DFT results

formula & system & method & remark & result \\
\hline
bare rutile SnO2(110) & ordered monolayer of the carboxylic acid C7H6O2 (R-COOH → RCOO* + H*, R = phenyl, H* on a surface anion), 4.66 molecules per nm², 2 per cell & r²SCAN+rVV10 on rev-vdW-DF2 geometries & not checked against measurements; sensitive to the slab's thickness & reaction energy per molecule (from the uncoated surface and the gas, negative if favourable) -2.56 eV \\
pristine (1̄11) facet of monoclinic-phase ZrO₂ & ordered monolayer of the sulfonic acid C4H10O3S (R-SO3H → RSO3* + H*, R = butyl, H* on a surface anion), 1-molecule cell, 2.25 molecules/nm² & BEEF-vdW on rev-vdW-DF2 geometries & not checked against measurements & reaction energy per molecule (from the uncoated surface and the gas, negative if favourable) -2.66 eV \\
clean GaN(101̄0) surface & ordered monolayer of the phosphonic acid C11H25O3P (R-PO(OH)2 → RPO3H* + H*, R = undecyl, H* on a surface anion), 2-molecule cell, 4.06 molecules/nm² & rev-vdW-DF2 & not checked against measurements; protons moved, so the layer isn't quite the equation's product & reaction energy per molecule (from the uncoated surface and the gas, negative if favourable) -5.10 eV; reaction energy per area (from the uncoated surface and the gas, negative if favourable) -20.7 eV/nm² \\
clean Co(0001) & ordered monolayer of the thiol C11H25NS (R-SH → RS* + ½ H2, R = 11-aminoundecyl), 1-molecule cell, 4.76 molecules/nm² & rev-vdW-DF2 & not checked against measurements & reaction energy per molecule (from the uncoated surface and the gas, negative if favourable) -2.67 eV; reaction energy per area (from the uncoated surface and the gas, negative if favourable) -12.7 eV/nm²; work function of the uncoated surface 5.22 eV \\
clean NiAl(110) surface & ordered monolayer of the thiol C11H24OS (R-SH → RS* + ½ H2, R = 11-hydroxyundecyl), 2-molecule cell, 3.46 molecules/nm² & r²SCAN+rVV10 on rev-vdW-DF2 geometries & not checked against measurements & reaction energy per molecule (from the uncoated surface and the gas, negative if favourable) -2.15 eV; work function of the uncoated surface 4.86 eV \\
clean Mo(110) & ordered monolayer of the thiol C7H8S (R-SH → RS* + ½ H2, R = benzyl), 2-molecule cell, 4.09 molecules/nm² & r²SCAN+rVV10 on rev-vdW-DF2 geometries & not checked against measurements & reaction energy per molecule (from the uncoated surface and the gas, negative if favourable) -3.12 eV; work function of the uncoated surface 4.77 eV \\
clean Ta(110) & ordered monolayer of the phosphonic acid C2H7O3P (R-PO(OH)2 → RPO3H* + ½ H2, R = ethyl), 1-molecule cell, 4.35 molecules/nm² & optB88-vdW on rev-vdW-DF2 geometries & not checked against measurements & reaction energy per molecule (from the uncoated surface and the gas, negative if favourable) -3.37 eV \\
clean Al(111) & ordered monolayer of the sulfonic acid C4H10O3S (R-SO3H → RSO3* + ½ H2, R = butyl), 2-molecule cell, 4.15 molecules/nm² & r²SCAN+rVV10 on rev-vdW-DF2 geometries & not checked against measurements; a thicker slab binds a little more weakly & reaction energy per molecule (from the uncoated surface and the gas, negative if favourable) -2.44 eV \\
bare RuO2(110) & ordered monolayer of the sulfonic acid C6H6O3S (R-SO3H → RSO3* + H*, R = phenyl, H* on a surface anion), 3.4 molecules per nm², 2 per cell & r²SCAN+rVV10 on rev-vdW-DF2 geometries & not checked against measurements; r2SCAN+rVV10's magnetism here may be an artefact; without spin, though the layer may be magnetic & reaction energy per molecule (from the uncoated surface and the gas, negative if favourable) -3.13 eV \\
adsorbate-free β-phase Ga₂O₃(010) & ordered monolayer of the thiol C4H10S (R-SH → RS* + H*, R = butyl, H* on a surface anion), 2-molecule cell, 2.91 molecules/nm² & rev-vdW-DF2 & not checked against measurements; the uncoated surface has a lower, rebuilt form & reaction energy per molecule (from the uncoated surface and the gas, negative if favourable) -2.56 eV; reaction energy per area (from the uncoated surface and the gas, negative if favourable) -7.4 eV/nm² \\
bare Ni(111) & ordered monolayer of the alkyne C10H18 (R-C≡CH → RCC* + ½ H2, R = octyl), 4.81 molecules per nm², 1 per cell & optB88-vdW on rev-vdW-DF2 geometries & not checked against measurements & reaction energy per molecule (from the uncoated surface and the gas, negative if favourable) -2.54 eV \\
clean Rh(111) & ordered monolayer of the phosphonic acid C18H39O3P (R-PO(OH)2 → RPO3H* + ½ H2, R = octadecyl), 1-molecule cell, 3.22 molecules/nm² & BEEF-vdW on rev-vdW-DF2 geometries & not checked against measurements & reaction energy per molecule (from the uncoated surface and the gas, negative if favourable) -2.20 eV; work function of the uncoated surface 5.37 eV \\